Computed values

Q: What does B3LYP give for NaLiHSiB3O8 [P21/c]?
A: The bulk modulus K is 55 GPa.